{"compound": "Ag2Cu", "space_group": "I4/mmm, tetragonal", "method": "HSE", "DOS within ~0.2 eV of E_F [states/eV per atom]": 0.226, "Fermi-surface average of v_F [10⁵ m/s]": 12.78}
{"compound": "gallium(III) phosphide", "space_group": "P63/mmc, hexagonal", "system": "P = 2 GPa", "method": "optB88-vdW", "DOS within ~0.2 eV of E_F [states/eV per atom]": 0.396, "Fermi-surface average of v_F [10⁵ m/s]": 7.322}
{"compound": "Cu6AlGa", "space_group": "P-6m2", "method": "PET-MAD-S 1.6 (machine-learned potential)", "C44 [GPa]": 63.23, "ν_H": 0.284, "polycrystalline longitudinal sound velocity [km s⁻¹]": 5.151, "speed of sound (shear waves, polycrystal) [km s⁻¹]": 2.829, "Debye temperature Θ_D from the average sound velocity [K]": 409.1}
{"compound": "AsP3O4F4", "space_group": "P1, triclinic", "method": "DD-RSH-CAM", "theoretical band-gap energy [eV]": 7.43}